First-principles data

[r2SCAN] additional Cl atom in a-Ir45Ta55, cell average, transition state limiting the easiest long-range path (remark: a learned potential made the glass): nearest-neighbour distance of Cl = 2.32 Å, number of nearest neighbours of Cl = 5.7